Simulation summary

rubidium potassium technetium oxide (Rb₂KTcO₄) (space group No. 82), (100) facet, 12.7 Å thick by WC (remark: doubtful: it includes the strain energy of another functional's geometry) -> surface energy 0.24 J/m2
Ge1 N4 Si1 Zn2 (space group No. 121), P(N) defect, 1 out of 16 by r2SCAN meta-GGA -> lattice constant a 4.372 Å, lattice constant c 9.336 Å, mean distance from the doped site to its 4 nearest neighbours 2.171 Å, change in volume per atom 4.141 %
HfTaVC2 (space group R3m), (11-20) surface, 6.2 Å film by r2SCAN meta-GGA -> mean distance to the nearest neighbour 2.052 Å, distance between the film's outermost nuclei 4.826 Å, shortest distance between two atoms 1.960 Å
Mg-Au compound Mg₂Au₉ (space group No. 12), (001) facet, 6.2 Å thick by DFT (PBEsol) -> work function 5.02 eV
Au-Ag compound Au₅Ag (space group No. 187), Ga(Au) defect (site 3 of 3), 20% Ga doping by r2SCAN meta-GGA -> density of states within about 0.4 eV of the Fermi level 0.265 states/eV per atom
B1 C1 Co1 Gd1 (space group No. 9) by BEEF-vdW (remark: doubtful: it includes the strain energy of another functional's geometry) -> energy of mixing from GdCoC2 and GdCoB2 in the Cc structure -19.09 meV/atom
V4Mo (space group R-3m), (0001) surface, 8.7 Å film by DFT-LDA -> density of states within about 0.2 eV of the Fermi level 1.490 states/eV per atom
tungsten molybdenum oxide (WMoO₄) (space group No. 187), neutral V(Mo) defect, (0001) biaxial strain ε = +2%, 24-atom cell, relative to the pure elements by r2SCAN meta-GGA (remark: doubtful: it includes the strain energy of another functional's geometry) -> defect formation energy 6.04 eV
Fe-Ni-Al compound Fe₄NiAl₅ (space group No. 123) by MACE-MPA-0 (machine-learned potential) -> energy of formation -0.40 eV/atom
MgPt8 (space group I4/mmm) by HSE06 hybrid DFT (remark: doubtful: it includes the strain energy of another functional's geometry) -> energy of formation -0.34 eV/atom
vanadium manganese telluride (VMn₃Te₈) (space group No. 166), 2D form, 2-layer slab by rVV10 -> net moment 0.85 μB/atom
Nb-Au compound NbAu₂ (space group No. 139), (001) facet, 18.1 Å thick by rVV10+SOC -> work function 4.76 eV
tantalum tungsten molybdenum sulfide (Ta₂WMoS₈) (space group No. 187) by PBEsol+DMFT -> largest lasting moment of a d shell in the paramagnet 0.050 μB, largest instantaneous moment of a d shell 1.740 μB
C40 CrSi2 (space group P6222), Ir substituting for Cr, 1 in 9 by DFT (PBEsol) -> substitution energy 1.89 eV
cesium borohydride (space group No. 216), (110) facet, 12.8 Å thick by HSE06 hybrid DFT -> distance between the film's outermost nuclei 12.19 Å, shortest distance between two atoms 1.225 Å
vanadium niobium molybdenum telluride (V₂NbMoTe₈) (space group No. 25), Hf(V) defect (site 1 of 2), 1 out of 4 by HSE06 hybrid DFT -> net spin moment of the cell 5.72 μB, largest spin moment on one atom 1.778 μB